* CaMg2N2 (calcium magnesium nitride) [#164]: DFT (r2SCAN) harmonic heat capacity per volume at 298 K by r2SCAN 2.45 MJ/(m³·K)
* Li4MoO5 [P-1]: DFT (r2SCAN) harmonic heat capacity per volume at 298 K by r2SCAN 3.49 MJ/(m³·K)
* Mo2Cu3O9 [#2]: derived from harmonic phonons (r²SCAN, with PBEsol+U's Born charges) harmonic heat capacity per volume at 298 K by r2SCAN 2.33 MJ/(m³·K)
* Cu2OF2 [#15]: derived from harmonic phonons (r²SCAN, with PBEsol's Born charges) harmonic heat capacity per volume at 298 K by r2SCAN 3.08 MJ/(m³·K)